Simulation summary

## La2Co14B (P4_2/mnm, #136)
r²SCAN results
ΔH_f: -0.05 eV atom⁻¹

## Ca2Cu4Al5 (Fmmm, #69)
r²SCAN results
real dielectric function ε_1(633 nm): -6.8
ε_2 at 633 nm: 20